Simulation summary

[HSE06 on r2SCAN geometries] InGaZnO₄ quenched into the amorphous state at 3 K ps⁻¹, Ga atom (bonded to 5 O; 3.65 Å from the defect) at interstitial H (charge +1; as a hydroxyl; nearest metals Zn at 2.4 Å, In at 2.6 Å, In at 2.7 Å, In at 2.8 Å and In at 2.8 Å) (remark: such values missed their lab check; a learned potential made the glass): C_Q (e²qQ/h) of ⁷¹Ga = 16.8 MHz